Computed values

## amorphous indium gallium oxide with an atomic In:Ga ratio of 1:1, Ga atom (bonded to 4 O; 4.00 Å from the defect) at an O vacancy (charge 0; the missing O was bonded to 2 In and 1 Ga; nearest metals Ga at 1.7 Å, In at 1.9 Å, In at 2.0 Å, Ga at 3.7 Å and In at 3.7 Å)
r2SCAN results
remark: such values missed their lab check; a learned potential made the glass; the structure isn't a minimum in HSE06
quadrupole coupling C_Q of ⁷¹Ga: -19.4 MHz
field-gradient asymmetry η: 0.57

## a-InGaZnO4 obtained at a quenching rate of 270 K ps⁻¹, Ga atom (bonded to 5 O; 3.43 Å from the defect) at an O vacancy holding two H (charge 0; as two H on metals; the missing O was bonded to 2 In and 2 Zn; nearest metals Zn at 1.8 Å, Zn at 2.0 Å, In at 2.2 Å, Ga at 3.4 Å and Ga at 3.5 Å)
HSE06 on r2SCAN geometries results
remark: such values missed their lab check; a learned potential made the glass; includes a lasting rearrangement of the glass
quadrupole coupling C_Q of ⁷¹Ga: 23.6 MHz

## amorphous gallium zinc oxide with an atomic Ga:Zn ratio of 2:1, Ga atom (bonded to 4 O at 1.83 to 1.90 Å) (the highest in coupling of 3 such), non-defective cell, melt-quench realization 1
HSE06 on r2SCAN geometries results
remark: such values missed their lab check; a learned potential made the glass
quadrupole coupling C_Q of ⁷¹Ga: 10.1 MHz

## amorphous In-Ga-Zn oxide (In:Ga:Zn = 4:1:1), Ga atom (bonded to 5 O; 3.60 Å from the defect) at interstitial H (charge -1; as H on metal; nearest metals In at 1.8 Å, In at 2.1 Å, Zn at 2.2 Å, Zn at 2.8 Å and Ga at 3.0 Å)
LAK on r2SCAN geometries results
remark: such values missed their lab check; a learned potential made the glass; the structure isn't a minimum in HSE06; usually not the lowest form at this charge
quadrupole coupling C_Q of ⁷¹Ga: -11.4 MHz

## amorphous gallium zinc oxide with an atomic Ga:Zn ratio of 1:5, Ga atom (bonded to 4 O; 3.57 Å from the defect) at an O vacancy holding one H (charge -1; as H on metal; the missing O was bonded to 1 Ga and 2 Zn; nearest metals Zn at 1.8 Å, Zn at 2.1 Å, Zn at 2.7 Å, Zn at 2.7 Å and Ga at 2.9 Å)
LAK on r2SCAN geometries results
remark: such values missed their lab check; a learned potential made the glass; metals trap two of the electrons, and in HSE06 such forms are almost never as stable as charge +1
quadrupole coupling C_Q of ⁷¹Ga: 10.7 MHz

## amorphous indium gallium zinc oxide with an atomic ratio of In:Ga:Zn = 1:1:2, Ga atom (bonded to 4 O; 3.82 Å from the defect) at interstitial H (charge +1; as a hydroxyl; nearest metals Zn at 2.6 Å, In at 2.6 Å, In at 2.8 Å, Zn at 2.8 Å and Ga at 3.0 Å)
HSE06 on r2SCAN geometries results
remark: such values missed their lab check; a learned potential made the glass; the sign means little, as η is near 1
quadrupole coupling C_Q of ⁷¹Ga: -15.7 MHz

## amorphous indium gallium zinc oxide with an atomic ratio of In:Ga:Zn = 3:2:1, Ga atom (bonded to 5 O; to 6 O without the defect; 2.32 Å from the defect) at an O vacancy (charge +2; the missing O was bonded to 2 In and 2 Ga; nearest metals In at 2.2 Å, Ga at 2.2 Å, Ga at 2.3 Å, In at 2.4 Å and In at 3.0 Å)
r2SCAN results
remark: such values missed their lab check; a learned potential made the glass; includes a lasting rearrangement of the glass
quadrupole coupling C_Q of ⁷¹Ga: -3.8 MHz
field-gradient asymmetry η: 0.78

## amorphous In-Ga-Zn oxide (In:Ga:Zn = 1:4:1), Ga atom (bonded to 4 O; 3.15 Å from the defect) at interstitial H (charge -1; as H on metal; nearest metals Ga at 1.6 Å, Ga at 2.9 Å, Ga at 3.1 Å, In at 3.2 Å and In at 3.2 Å)
LAK on r2SCAN geometries results
remark: such values missed their lab check; a learned potential made the glass; usually not the lowest form at this charge; includes a lasting rearrangement of the glass
quadrupole coupling C_Q of ⁷¹Ga: 10.9 MHz

## amorphous indium gallium oxide with an atomic In:Ga ratio of 1:2, Ga atom (bonded to 5 O; to 6 O without the defect; 2.46 Å from the defect) at an O vacancy (charge +2; the missing O was bonded to 2 In and 2 Ga; nearest metals In at 2.1 Å, Ga at 2.4 Å, Ga at 2.5 Å, In at 2.5 Å and Ga at 3.6 Å)
LAK on r2SCAN geometries results
remark: such values missed their lab check; a learned potential made the glass
quadrupole coupling C_Q of ⁷¹Ga: 23.5 MHz

## amorphous indium gallium zinc oxide with an atomic ratio of In:Ga:Zn = 1:3:2, Ga atom (bonded to 4 O; 3.51 Å from the defect) at an O vacancy holding two H (charge +2; as one H on metal and a hydroxyl; the missing O was bonded to 2 In and 1 Ga; nearest metals Ga at 1.9 Å, In at 2.1 Å, In at 2.2 Å, Ga at 3.2 Å and Ga at 3.2 Å)
LAK on r2SCAN geometries results
remark: such values missed their lab check; a learned potential made the glass
quadrupole coupling C_Q of ⁷¹Ga: 14.9 MHz

## amorphous In-Ga-Zn oxide (In:Ga:Zn = 3:1:2), Ga atom (bonded to 4 O at 1.80 to 1.88 Å), defect-free, quenched sample 3
LAK on r2SCAN geometries results
remark: such values missed their lab check; a learned potential made the glass
quadrupole coupling C_Q of ⁷¹Ga: 10.6 MHz

## amorphous indium gallium zinc oxide with an atomic ratio of In:Ga:Zn = 1:2:1, Ga atom (with a share of the trapped electrons; neighbours O at 1.87, 1.88 and 1.93 Å; nearest metal In at 2.56 Å; 4.06 Å from the defect) at interstitial H (charge -1; as a hydroxyl; nearest metals Zn at 2.3 Å, Ga at 2.4 Å, Zn at 2.9 Å, In at 2.9 Å and Ga at 3.0 Å)
LAK on r2SCAN geometries results
remark: such values missed their lab check; a learned potential made the glass; metals trap two of the electrons, and in HSE06 such forms are almost never as stable as charge +1; includes a lasting rearrangement of the glass
quadrupole coupling C_Q of ⁷¹Ga: -19.6 MHz
field-gradient asymmetry η: 0.81